We ran WC on hexagonal HfN (P-62m, No. 189) and found that its lowest optical phonon at the zone centre (negative if imaginary) is 103.1 cm⁻¹.
We ran LDA on hexagonal MnTe (P63mc, No. 186) (on the lattice of CdTe) and found that its lowest optical phonon at the zone centre (negative if imaginary) is 44.32 cm⁻¹.
We ran CHGNet 0.3.0 (machine-learned potential) on L12 VIr3 (at 9 GPa) and found that its lowest optical phonon at the zone centre (negative if imaginary) is 58.83 cm⁻¹.
When orthorhombic FeAu3 (Pmmn, No. 59) is calculated with PBEsol, the lowest optical phonon at the zone centre (negative if imaginary) is 50.39 cm⁻¹.
We ran PBEsol on tetragonal CuInGeS4 (I-4, No. 82) (+1% biaxial strain in the (100) plane) and found that its lowest optical phonon at the zone centre (negative if imaginary) is 82.23 cm⁻¹.
When rhombohedral BaLa2SnO6 (R3, No. 146) is calculated with r2SCAN, the lowest optical phonon at the zone centre (negative if imaginary) is 82.89 cm⁻¹, the mean electronic relative permittivity is 4.023, the long-wavelength refractive index (mean over directions) is 2.006 and the birefringence (extraordinary less ordinary index) is -0.070.
When rhombohedral Lu2OSeF2 (R-3m, No. 166) (-1% biaxial strain in the (11-20) plane) is calculated with r2SCAN, the lowest optical phonon at the zone centre (negative if imaginary) is 54.95 cm⁻¹, the mean electronic relative permittivity is 4.634 and the long-wavelength refractive index (mean over directions) is 2.153.
When triclinic Ag2Zn2AlGaTe6 (P1, No. 1) is calculated with HSE06, the lowest optical phonon at the zone centre (negative if imaginary) is 35.10 cm⁻¹.
When InSb-IV (Cmcm) (+1.2% uniaxial strain along [001]) is calculated with r2SCAN, the lowest optical phonon at the zone centre (negative if imaginary) is 16.68 cm⁻¹.
We ran PBEsol on orthorhombic In4As3Bi (Amm2, No. 38) and found that its lowest optical phonon at the zone centre (negative if imaginary) is 20.71 cm⁻¹.
When orthorhombic Y2SSe2 (Immm, No. 71) is calculated with r2SCAN, the lowest optical phonon at the zone centre (negative if imaginary) is 92.97 cm⁻¹, the mean lattice thermal conductivity at 300 K is 7.774 W/(m K) and the mean lattice thermal conductivity at 300 K with a single isotope of each element is 7.909 W/(m K).
When orthorhombic PtSnS (Pca21, No. 29) is calculated with r2SCAN, the lowest optical phonon at the zone centre (negative if imaginary) is 88.10 cm⁻¹, the mean lattice thermal conductivity at 300 K is 12.70 W/(m K) and the mean lattice thermal conductivity at 300 K with a single isotope of each element is 13.17 W/(m K).